Calculated properties

Crystal  Space group  Case  Method  Result
La3ZnAlS7  P63  at 600 K  DFT-r2SCAN  κ<sub>lat</sub> 1.0 W m-1 K-1; isotopically pure lattice thermal conductivity 1.0 W m-1 K-1; lattice contribution to the thermal conductivity with 100 nm grains 0.84 W m-1 K-1; lattice thermal diffusivity 0.58 mm²/s; C<sub>V</sub> per unit volume 1.73 MJ/(m³ K); heat-capacity-weighted mean anharmonic linewidth relative to frequency (%) 4.0
Sr<sub>6</sub>YAlB<sub>6</sub>O<sub>18</sub>  R-3, no. 148  temp. 600 K  DFT-r2SCAN  lattice contribution to the thermal conductivity parallel to a 1.4 W m-1 K-1; LTC along the b-axis 1.4 W m-1 K-1; LTC along the c-axis 1.6 W m-1 K-1
tribarium tungstate  P-1, no. 2  temp. 300 K  DFT-r2SCAN  lattice contribution to the thermal conductivity parallel to a 1.3 W m-1 K-1; LTC along the b-axis 0.84 W m-1 K-1; LTC along the c-axis 1.2 W m-1 K-1
Sn<sub>2</sub>TiCa<sub>2</sub>O<sub>8</sub>  C2/m, no. 12  temp. 600 K  DFT-r2SCAN  lattice contribution to the thermal conductivity parallel to a 2.8 W m-1 K-1; LTC along the b-axis 4.3 W m-1 K-1; LTC along the c-axis 3.8 W m-1 K-1